First-principles data

We ran r²SCAN+rVV10 on a free-standing (110) film of 6 cation layers cut from tetragonal (P42/nmc) Hf0.5Zr0.5O2 (indexed on a 3.6 × 3.6 × 5.2 Å cell, Hf and Zr in alternate planes, with 1 × (3 O replaced by 2 N) on each face per 26 Å² cell) (remark: not checked against measurements; it may have no barrier to the lower form; only metastable; the k-mesh can miss a band edge) and found that its E_vac − E_CBM(bulk) at the surface with the higher vacuum level is 3.58 eV and its bulk-based EA of the surface with the lower E_vac is 1.94 eV.

We ran one-shot HSE06 on r²SCAN+rVV10 orbitals and geometries on a freestanding ZrO₂ membrane with (011) faces and 8 cation layers, derived from the polar oIII polymorph (Pca2_1) (c as the polar axis, uptake of 3 H₂O per surface plus transfer of 1 H⁺ from the positive to the negative surface, cell area 38 Å²) (remark: not checked against measurements; some molecules are loosely bound and turn easily; sensitive to the arrangement of H; the k-mesh can miss a band edge) and found that its electron affinity E_vac − E_C on the side with positive bound polarization charge is 1.11 eV.

We ran one-shot HSE06 on r²SCAN+rVV10 orbitals and geometries on an isolated slab with 8 metal-atom layers built from bulk antipolar Pbca HfO₂ in the (210) orientation (indexing cell 10.0 Å × 5.2 Å × 5.0 Å, H₂O uptake of 6 per 73 Å² per side) (remark: not checked against measurements; sensitive to the arrangement of H; the k-mesh can miss a band edge) and found that its electron affinity measured from the bulk E_C to the mean of the two surface vacuum levels is 0.96 eV.

We ran one-shot HSE06 on r²SCAN+rVV10 orbitals and geometries on a free-standing (111) film of 6 cation layers cut from cubic (fluorite, Fm-3m) CeO2 (1×2 cell, bare, doped with 1 Zr for Ce per 102 Å² cell, dopants in the outermost cation layer) (remark: not checked against measurements; one-shot gaps come out too wide in this compound; the k-mesh can miss a band edge) and found that its E_EA at the dopant-side face is 2.78 eV, its χ (surface far from the dopants) is 2.76 eV and its theoretical band gap E_g (counting any surface states) is 4.29 eV.

When a free-standing (111) film of 6 cation layers cut from cubic (fluorite, Fm-3m) CeO2 (1×2 cell, bare, doped with 2 Y for Ce and 1 O vacancy per 102 Å² cell, dopants in the outermost cation layer) is calculated with one-shot HSE06 on r²SCAN+rVV10 orbitals and geometries (remark: not checked against measurements; one-shot gaps come out too wide in this compound; the k-mesh can miss a band edge), the E_EA at the dopant-side face is 2.45 eV, the χ (surface far from the dopants) is 2.76 eV and the theoretical band gap E_g (counting any surface states) is 4.35 eV.

When a free-standing fluorite (Fm-3m) CeO₂(100) slab with 6 cation layers (double-sided HF adsorption, 1 per side per 29 Å² cell) is calculated with one-shot HSE06 on r²SCAN+rVV10 orbitals and geometries (remark: not checked against measurements; sensitive to the arrangement of H; one-shot gaps come out too wide in this compound; the k-mesh can miss a band edge), the electron affinity averaged over both surfaces is 3.68 eV and the theoretical band gap E_g (counting any surface states) is 4.43 eV.

We ran one-shot HSE06 on r²SCAN+rVV10 orbitals and geometries on a free-standing (110) film of 6 cation layers cut from rutile (P42/mnm) TiO2 (2×1 cell, bare, doped with 1 Sr for Ti and 1 O vacancy per 38 Å² cell, dopants in the middle layers) (remark: not checked against measurements; one-shot gaps come out too wide in this compound; the k-mesh can miss a band edge) and found that its electron affinity (E_vac − E_C), higher-E_vac face is 4.69 eV, its electron affinity of the surface with the lower vacuum level is 4.16 eV and its theoretical band gap E_g (counting any surface states) is 3.80 eV.

When a free-standing (-111) film of 6 cation layers cut from monoclinic (P21/c) HfO2 (bare, doped with 2 Nd for Hf and 1 O vacancy per 44 Å² cell, dopants in the second cation layer) is calculated with one-shot HSE06 on r²SCAN+rVV10 orbitals and geometries (remark: not checked against measurements; includes a move of the O vacancy to the surface; the k-mesh can miss a band edge; 4f levels left out), the E_EA at the dopant-side face is 2.00 eV and the theoretical band gap E_g (counting any surface states) is 5.49 eV.

When a suspended 4-cation-layer-thick TiO₂ membrane cut parallel to the (101) plane of anatase (I41/amd) (2×1 surface cell of 39 Å², each face with 1 units of 3 O exchanged for 2 N) is calculated with one-shot HSE06 on r²SCAN+rVV10 orbitals and geometries (remark: not checked against measurements; one-shot gaps come out too wide in this compound; the k-mesh can miss a band edge), the electron affinity measured from the bulk E_C to the mean of the two surface vacuum levels is 3.43 eV.

We ran r²SCAN+rVV10 on an isolated slab of 10 cation layers cleaved from bulk rutile GeO₂ (P42/mnm) along the (001) plane (2×2 supercell, 4 H₂O adsorbed on each surface per 78 Å² cell) (remark: not checked against measurements; sensitive to the arrangement of H; the k-mesh can miss a band edge) and found that its electron affinity measured from the bulk E_C to the mean of the two surface vacuum levels is 3.91 eV.